## VAu (P4/mmm), -1.5% uniaxial strain along [001]
r2SCAN results
ρ: 13.52 g/cc
longest Au bond length in the first coordination shell: 2.801 Å
average strain perpendicular to the loading direction: 0.788 %

## ZnMgSc₆O₂ (Fm3̄m, cubic), +1.6% biaxial strain parallel to (110)
r2SCAN results
ρ: 3.690 g/cc
mean nearest-neighbour distance: 2.398 Å
d_min(Zn–first shell): 3.099 Å
longest Zn bond length in the first coordination shell: 3.170 Å
εzz (z normal to the (110) plane): -0.694 %

## In₂Ru (Fddd, orthorhombic)
PBEsol results
ρ: 10.24 g/cc
mean nearest-neighbour distance: 2.773 Å
unit cell dimension a: 5.173 Å
unit-cell parameter b: 8.774 Å
unit-cell parameter c: 9.454 Å
average distance from the Ru site to its 10 nearest neighbors: 2.883 Å

## In₃B₂Sb₃P₂ (C2/m, monoclinic)
PBEsol results
ρ: 6.361 g/cc
mean nearest-neighbour distance: 2.405 Å
unit cell dimension a: 17.41 Å
unit-cell parameter b: 3.170 Å
unit-cell parameter c: 8.336 Å
β (conventional cell): 115.8 °

## iron(II) niobate (P4₂/mnm, tetragonal)
HSE06 results
ρ: 5.410 g/cc
mean nearest-neighbour distance: 1.982 Å
unit cell dimension a: 4.770 Å
unit-cell parameter c: 9.111 Å
average distance from the Fe site to its 6 nearest neighbors: 2.137 Å

## Ag6O2ClBr (Cmmm)
PBEsol results
ρ: 7.581 g/cc
mean nearest-neighbour distance: 2.364 Å
unit cell dimension a: 8.782 Å
unit-cell parameter b: 8.857 Å
unit-cell parameter c: 4.475 Å
average distance from the Ag site to its 2 nearest neighbors: 2.239 Å

## SrCu2S4 (I41/a)
r2SCAN results
ρ: 3.884 g/cc
mean nearest-neighbour distance: 2.327 Å
average distance from the S site to its 2 nearest neighbors: 2.232 Å

## Pt₂HfNbS₈ (C2/m, monoclinic)
r2SCAN+rVV10 results
ρ: 6.368 g/cc
mean nearest-neighbour distance: 2.440 Å
unit cell dimension a: 23.12 Å
unit-cell parameter b: 3.513 Å
unit-cell parameter c: 6.106 Å
β (conventional cell): 105.2 °

## B20 manganese monosilicide, -1% biaxial strain parallel to (110)
PBEsol results
ρ: 6.207 g/cc
mean nearest-neighbour distance: 2.258 Å
d_min(Si–first shell): 2.250 Å
longest Si bond length in the first coordination shell: 2.786 Å
εzz (z normal to the (110) plane): 0.576 %
expt.: unstrained MnSi (P213): density = 5.9 g/cm³ (given as specific gravity)

## CrPt6Cu (P4/mmm), P4/mmm order with 67% unlike pairs
PBEsol results
ρ: 18.76 g/cc
mean nearest-neighbour distance: 2.710 Å

## YWO4 (I41/a)
r2SCAN results
ρ: 7.469 g/cc
mean nearest-neighbour distance: 1.936 Å
unit cell dimension a: 5.226 Å
unit-cell parameter c: 10.97 Å
average distance from the Y site to its 8 nearest neighbors: 2.361 Å

## VTiSTe₃ (P3m1, trigonal)
rVV10 results
ρ: 5.616 g/cc
mean nearest-neighbour distance: 2.655 Å
unit cell dimension a: 3.670 Å
unit-cell parameter c: 13.02 Å
average distance from the V site to its 3 nearest neighbors: 2.388 Å

## LiZrRhGe (F-43m)
PBEsol results
ρ: 7.696 g/cc
mean nearest-neighbour distance: 2.677 Å
unit cell dimension a: 6.182 Å
average distance from the Zr site to its 8 nearest neighbors: 2.677 Å

## Ni₄PtMn (C2/m, monoclinic)
PBEsol results
ρ: 11.64 g/cc
mean nearest-neighbour distance: 2.498 Å
unit cell dimension a: 8.008 Å
unit-cell parameter b: 3.576 Å
unit-cell parameter c: 5.091 Å
β (conventional cell): 108.4 °

## Li₂MgGeS₄ (I4̄2m, tetragonal)
PBEsol results
ρ: 2.442 g/cc
mean nearest-neighbour distance: 2.297 Å
unit cell dimension a: 5.430 Å
average distance from the Ge site to its 4 nearest neighbors: 2.227 Å

## AuCs₂As (Cmcm, orthorhombic)
r2SCAN results
ρ: 6.020 g/cc
mean nearest-neighbour distance: 3.100 Å
unit cell dimension a: 11.15 Å
unit-cell parameter b: 7.817 Å
unit-cell parameter c: 6.809 Å
average distance from the As site to its 2 nearest neighbors: 2.501 Å